Ba$_{2}$Mg$_{2}$CuP$_{3}$ (P6$_{3}$/mmc) by DFT-HSE06 => calculated E$_{gap}$ 1.1 eV
Be$_{2}$AlSbTe$_{2}$ (Cc) by DFT-HSE06 => calculated E$_{gap}$ 2.2 eV